First-principles data

transition-state theory on optB88-vdW//r2SCAN+rVV10 (no better than guessing on published processes) gives the initial uptake of tetrakis(dimethylamido)hafnium after the inhibitor HCOOH (100 Pa; a layer with a one-molecule gap in each cell wherever it stays) on bare W(110) versus amorphous Si3N4 with 4.3 NH2 and 4.3 NH per nm² (precursor at 10 Pa) (remark: r2SCAN+rVV10 missed its lab check on sticking probabilities; first steps on ideal surfaces, not a film's selectivity; one patch of a glass that a learned potential made; the slab has a lower form; this approach missed its lab check on selectivity; uptake on Si3N4 is rough; uptake on W(110) may be too high) a log10 of the uptake rate on W(110) over that on Si3N4 (150 °C) of -6.7 and a log10 of the uptake rate on W(110) over that on Si3N4 (250 °C) of -5.6.